1. ordered EuRhAl4Si0.5Ge1.5 (space group I4mm): PBEsol net magnetic moment μ 0.85 μB per atom
2. USiS (space group P4/nmm), +0.8% biaxial strain in the (001) plane: LDA (VWN) net magnetic moment μ 0.52 μB per atom
3. Co7Ni2Cu (space group P3m1): PBEsol net magnetic moment μ 1.22 μB per atom
4. Fe8Au (space group Immm), ferromagnetic: HSE06 net magnetic moment μ 2.59 μB per atom
5. K2BaIrO4 (space group I-4m2): r2SCAN0 net magnetic moment μ 0.00 μB per atom
6. DyPtPb (space group F-43m), keeping the DyAuPb lattice: LDA net magnetic moment μ 1.67 μB per atom
7. Fe6GaTl (space group P4/mmm), (001) biaxial strain, ε = -0.75%: PBEsol net magnetic moment μ 1.75 μB per atom
8. Ru3RhCo6 (space group P3m1): r2SCAN net magnetic moment μ 1.05 μB per atom